Computed values

According to RPBE, the Σ5 (310)[001] symmetric tilt grain boundary in CsCl-type RhAl containing interstitial B (1 solute atom per 0.84 nm²) (remark: not checked against measurements) has a segregation energy from an interstitial site in bulk RhAl (negative if bound) (most stable site) of -4.13 eV.
At the r²SCAN level, interstitial H at the RhAl(110)/O-terminated α-quartz SiO2(0001) interface (areal solute density 1/1.25 nm⁻², commensurate 10:6 surface cells, θ = 0°, ε(SiO2) = 0.9%, -1.1%) (remark: not checked against measurements; an idealized interface, with no sites tried inside the SiO2; the partner has distorted) shows a segregation energy from an interstitial site in bulk RhAl (negative if bound) (most stable site) of -2.07 eV.